DFT results

Formula & Space group & System & Method & Result \\
\hline
MnP-type NiSi & Pnma & +2% biaxial strain in the (001) plane & r2SCAN & density of states within about 0.2 eV of the Fermi level 0.240 states/eV per atom; energy relative to the unstrained cell 9.834 meV/atom; mean in-plane stress, positive in tension 6.230 GPa \\
orthorhombic Ge1 Si1 & Pmma & [001] axis strained by -2.4%, remaining dimensions unchanged & GW (G0W0@PBE) & computed smallest direct gap 0.951 eV \\